With r2SCAN+rVV10, we obtain for Cu3Au-type NbIr3(100) on tetragonal YSi2(001), lattice match 2 an interface separation energy of 4.97 J m⁻², a smallest cross-interface atomic separation of 2.27 Å and a contact potential difference of 0.523 eV.
Calculations on β-Zr2N2S(0001) on InSe(0001) [P-6m2] with r2SCAN+rVV10 with HSE06 band edges yield a ΔEv (Zr2N2S relative to InSe) of -0.154 eV and a ΔEc (Zr2N2S relative to InSe) of 0.176 eV.
Calculations on monoclinic ZnSiO3(100) on zinc-blende BN(111)B with r2SCAN+rVV10 yield an interface separation energy of 2.56 J m⁻², a smallest cross-interface atomic separation of 1.50 Å and an interfacial dipole energy of -3.52 eV.
Calculations on Fm-3m ErAs(100) on Fm-3m BaTe(100) with r2SCAN+rVV10 (remark: this method failed a lab check: work of separation) yield an interface separation energy of 0.497 J m⁻².
With r2SCAN+rVV10, we obtain for cubic Li2Se(110) on trigonal SiO2(01-11) a smallest cross-interface atomic separation of 1.79 Å.
With r2SCAN+rVV10 with HSE06 band edges, we obtain for chalcopyrite MgGeP2(001) on cubic SrTiO3(100), lattice match 2 a ΔEv (MgGeP2 relative to SrTiO3) of 2.90 eV and a ΔEc (MgGeP2 relative to SrTiO3) of 1.65 eV.
With r2SCAN+rVV10 with HSE06 band edges, we obtain for F-43m AlSb(100) on P4/nmm BiOI(001) a ΔEv (AlSb relative to BiOI) of 1.95 eV and a ΔEc (AlSb relative to BiOI) of 1.50 eV.
Calculations on F-43m CuBr(110) on Fdd2 Au2O3(110) with r2SCAN+rVV10 with HSE06 band edges yield a ΔEv (CuBr relative to Au2O3) of 0.420 eV and a ΔEc (CuBr relative to Au2O3) of 0.107 eV.
Calculations on rhombohedral BaGeF6(10-10) on cubic NaF(100) with r2SCAN+rVV10 with HSE06 band edges yield a ΔEv (BaGeF6 relative to NaF) of -1.40 eV and a ΔEc (BaGeF6 relative to NaF) of -1.68 eV.
Calculations on cubic ScN(100) contacted by B1 ErAs(100) with r2SCAN+rVV10 with HSE06 band edges (remark: this method failed a lab check: a barrier's change between two metals on one substrate; 4f levels left out) yield an n-type SBH of 0.161 eV and a p-type SBH of 0.763 eV.
With r2SCAN+rVV10 with HSE06 band edges, we obtain for P-1 HfZrO4(001) [baddeleyite (001)] on Fm-3m HfO2(110), fit 2 a ΔEv (HfZrO4 relative to HfO2) of -0.749 eV and a ΔEc (HfZrO4 relative to HfO2) of -0.813 eV.
With r2SCAN+rVV10, we obtain for hexagonal Ta2AlC(0001) on monoclinic Pt5Se4(001) an interface separation energy of 3.06 J m⁻², a smallest cross-interface atomic separation of 2.51 Å and a contact potential difference of -0.203 eV.